According to HSE, Sc31SbO32(O2)16 (Cm, #8) has a calculated fundamental gap including spin–orbit effects of 3.63 eV.